Calculated properties

| crystal | system | method | total intrinsic atomic orbital charge on the outer waters [e] |
|---|---|---|---|
| [Ge(C₇H₅O₃)(OH)₃(H₂O)] in water | trigonal bipyramidal, singlet, ligand bound by 1 carboxyl O, protonated at phenolic O; ligand, in any protonation state: salicylate | ωB97M-V/SMD//B3LYP-D4 with 12 explicit outer waters | 0.11 |